## a-InGaZnO4 (cooling rate 270 K/ps), Ga atom (with a share of the trapped electrons; neighbours O at 1.82, 1.90 and 1.93 Å; nearest metal In at 2.72 Å; 1.63 Å from the defect) at an O vacancy (charge 0; the missing O was bonded to 2 In and 1 Ga; nearest metals Ga at 1.6 Å, In at 1.7 Å, In at 2.5 Å, In at 3.5 Å and In at 3.5 Å)
LAK ΔSCF on r2SCAN geometries results
remark: not checked against measurements; a learned potential made the glass
core-electron binding energy shift ΔCEBE of Ga 2p from the Ga mean in the defect-free film: -0.45 eV

## amorphous In-Ga-Zn-O (In:Ga:Zn = 4:2:3), metal with a share of the trapped electrons at interstitial H (charge -1; with two electrons trapped on metals)
HSE06 ΔSCF on r2SCAN geometries results
remark: not checked against measurements; a learned potential made the glass; without the cell's charged background, about 0.2 eV higher per unit of positive charge; some sites include a lasting rearrangement of the glass; most sites are probably less stable than at charge +1
avg. ΔBE(Ga 2p) (4 Ga sites, vs. mean Ga BE of the defect-free film): -0.38 eV
minimum Ga 2p core-level binding-energy shift over 4 Ga sites (relative to the Ga mean in the defect-free film): -0.58 eV
Ga 2p binding energy minus its mean over Ga atoms in the defect-free film, highest of 4 sites where the atom in question is Ga: -0.17 eV

## amorphous In-Ga-Zn oxide (In:Ga:Zn = 1:1:2), Ga atom (with a share of the trapped electrons; neighbours O at 1.83, 1.85 and 1.87 Å; nearest metal Ga at 2.56 Å; 1.56 Å from the defect) at an O vacancy (charge 0; the missing O was bonded to 1 In and 2 Ga; nearest metals Ga at 1.5 Å, Ga at 1.6 Å, In at 2.3 Å, Zn at 3.1 Å and Ga at 3.4 Å)
r2SCAN ΔSCF results
remark: not checked against measurements; a learned potential made the glass
core-electron binding energy shift ΔCEBE of Ga 2p from the Ga mean in the defect-free film: -0.36 eV

## amorphous In-Ga-Zn oxide (In:Ga:Zn = 1:3:2), Ga atom (with a share of the trapped electrons; neighbours O at 1.86, 1.87 and 1.89 Å; nearest metal Ga at 2.40 Å; 2.95 Å from the defect) at interstitial H (charge -1; as a hydroxyl; nearest metals Zn at 2.6 Å, In at 2.6 Å, In at 2.7 Å, Ga at 3.0 Å and Ga at 3.1 Å)
r2SCAN ΔSCF results
remark: not checked against measurements; a learned potential made the glass; metals trap two of the electrons, and in HSE06 such forms are almost never as stable as charge +1; without the cell's charged background, about 0.2 eV higher per unit of positive charge
core-electron binding energy shift ΔCEBE of Ga 2p from the Ga mean in the defect-free film: -0.59 eV

## amorphous In-Ga-Zn-O (In:Ga:Zn = 2:1:1), Ga atom (with a share of the trapped electrons; neighbours O at 1.82, 1.94 and 2.02 Å; nearest metal Zn at 2.34 Å; 2.41 Å from the defect) at interstitial H (charge -1; as a hydroxyl; nearest metals Ga at 2.4 Å, In at 2.7 Å, In at 2.7 Å, In at 2.8 Å and In at 2.8 Å)
r2SCAN ΔSCF results
remark: not checked against measurements; a learned potential made the glass; metals trap two of the electrons, and in HSE06 such forms are almost never as stable as charge +1; without the cell's charged background, about 0.2 eV higher per unit of positive charge
core-electron binding energy shift ΔCEBE of Ga 2p from the Ga mean in the defect-free film: -0.57 eV

## non-crystalline Ga2O3, Ga atom (neighbours O at 1.79, 1.85, 1.90 and 1.93 Å; nearest metal Ga at 2.71 Å; 3.42 Å from the defect) at an O vacancy (charge +2; the missing O was bonded to 3 Ga; nearest metals Ga at 1.8 Å, Ga at 2.2 Å, Ga at 2.4 Å, Ga at 2.4 Å and Ga at 3.2 Å)
HSE06 ΔSCF on r2SCAN geometries results
remark: not checked against measurements; a learned potential made the glass; includes a lasting rearrangement of the glass; without the cell's charged background, about 0.2 eV higher per unit of positive charge
core-electron binding energy shift ΔCEBE of Ga 2p from the Ga mean in the defect-free film: 0.41 eV

## amorphous In-Ga-Zn-O (In:Ga:Zn = 1:4:1), Ga atom (neighbours O at 1.84, 1.93, 1.96 and 2.08 Å; H at 1.60 Å; nearest metal Ga at 2.86 Å; 1.6 Å from the defect) at interstitial H (charge -1; as H on metal; nearest metals Ga at 1.6 Å, Ga at 1.7 Å, Ga at 2.9 Å, Ga at 3.1 Å and Ga at 3.2 Å)
HSE06 ΔSCF on r2SCAN geometries results
remark: not checked against measurements; a learned potential made the glass; usually not the lowest form at this charge; without the cell's charged background, about 0.2 eV higher per unit of positive charge
core-electron binding energy shift ΔCEBE of Ga 2p from the Ga mean in the defect-free film: -0.20 eV

## amorphous In-Ga oxide (In:Ga = 3:1), Ga atom (with a share of the trapped electrons; neighbours O at 1.87, 2.00, 2.04 and 2.08 Å; nearest metal In at 2.64 Å; 1.99 Å from the defect) at an O vacancy (charge 0; the missing O was bonded to 1 In and 2 Ga; nearest metals Ga at 2.0 Å, In at 2.0 Å, Ga at 2.7 Å, Ga at 3.2 Å and In at 3.5 Å)
HSE06 ΔSCF on r2SCAN geometries results
remark: not checked against measurements; a learned potential made the glass
core-electron binding energy shift ΔCEBE of Ga 2p from the Ga mean in the defect-free film: -0.35 eV

## amorphous oxide of Ga and Zn in the atomic ratio 1:2, Ga atom (with a share of the trapped electrons; neighbours O at 1.88, 1.90 and 1.97 Å; nearest metal Zn at 2.39 Å; 3.44 Å from the defect) at an O vacancy holding one H (charge -1; as H on metal; the missing O was bonded to 2 Ga and 2 Zn; nearest metals Ga at 1.8 Å, Zn at 2.6 Å, Zn at 2.8 Å, Zn at 3.3 Å and Zn at 3.4 Å)
LAK ΔSCF on r2SCAN geometries results
remark: not checked against measurements; a learned potential made the glass; metals trap two of the electrons, and in HSE06 such forms are almost never as stable as charge +1; includes a lasting rearrangement of the glass; without the cell's charged background, about 0.2 eV higher per unit of positive charge
core-electron binding energy shift ΔCEBE of Ga 2p from the Ga mean in the defect-free film: -0.73 eV

## amorphous oxide of In and Ga in the atomic ratio 1:5, Ga atom (with a share of the trapped electrons; neighbours O at 1.91, 1.92 and 1.96 Å; nearest metal Ga at 2.57 Å; 1.44 Å from the defect) at an O vacancy (charge 0; the missing O was bonded to 3 Ga; nearest metals Ga at 1.4 Å, Ga at 1.5 Å, Ga at 2.3 Å, Ga at 2.7 Å and Ga at 3.4 Å)
LAK ΔSCF on r2SCAN geometries results
remark: not checked against measurements; a learned potential made the glass; includes a lasting rearrangement of the glass
core-electron binding energy shift ΔCEBE of Ga 2p from the Ga mean in the defect-free film: 0.01 eV

## tetragonal rutile SnO2, Ga–H defect pair (Ga_Sn–H_i), charge 0, atom: Ga with 6 O at 1.89 to 2.24 Å, part of the defect
HSE06 ΔSCF on r2SCAN geometries results
remark: such values missed their lab check, which had only other elements
Ga 2p binding energy minus that of gallium substituting for tin in charge state -1: 0.55 eV

## amorphous In-Ga-Zn-O (In:Ga:Zn = 3:1:1), Ga atom (neighbours O at 1.84, 1.87, 1.87, 1.98 and 2.20 Å; nearest metal Ga at 2.96 Å), no defects, quench #2
LAK ΔSCF on r2SCAN geometries results
remark: not checked against measurements; a learned potential made the glass
core-electron binding energy shift ΔCEBE of Ga 2p from the Ga mean in the defect-free film: 0.12 eV

## wurtzite ZnO (P63mc, No. 186), Ga–Mg defect pair (GaZn–MgZn), charge +1, atom: Ga with 4 O at 1.87 to 1.88 Å, part of the defect
HSE06 ΔSCF on r2SCAN geometries results
remark: such values missed their lab check, which had only other elements
Ga 2p binding energy minus that of gallium substituting for zinc in charge state +1: 0.01 eV

## amorphous In-Ga-Zn oxide (In:Ga:Zn = 2:1:2), Ga atom (neighbours O at 1.85, 1.89 and 1.94 Å; H at 1.54 Å; nearest metal Ga at 2.99 Å; 1.54 Å from the defect) at an O vacancy holding one H (charge +1; as H on metal; the missing O was bonded to 1 In and 2 Ga; nearest metals Ga at 2.1 Å, Ga at 2.4 Å, In at 2.7 Å, Zn at 3.2 Å and Zn at 3.2 Å)
LAK ΔSCF on r2SCAN geometries results
remark: not checked against measurements; a learned potential made the glass; without the cell's charged background, about 0.2 eV higher per unit of positive charge
core-electron binding energy shift ΔCEBE of Ga 2p from the Ga mean in the defect-free film: 0.18 eV

## amorphous In-Ga-Zn-O (In:Ga:Zn = 1:3:6), Ga atom (with a share of the trapped electrons; neighbours O at 1.82, 1.85 and 2.00 Å; nearest metal Ga at 2.53 Å; 1.67 Å from the defect) at an O vacancy (charge 0; the missing O was bonded to 1 In, 2 Ga and 1 Zn; nearest metals Ga at 1.6 Å, Ga at 1.7 Å, Zn at 1.8 Å, In at 2.8 Å and Ga at 3.2 Å)
r2SCAN ΔSCF results
remark: not checked against measurements; a learned potential made the glass
core-electron binding energy shift ΔCEBE of Ga 2p from the Ga mean in the defect-free film: -0.12 eV

## wurtzite GaN (P63mc), Ca on Ga's site, charge -1, atom: Ga with 4 N at 1.88 to 1.96 Å, 3.2 Å from the defect
HSE06 ΔSCF on r2SCAN geometries results
remark: such values missed their lab check, which had only other elements
change in gallium 2p binding energy from its perfect-crystal value: -0.51 eV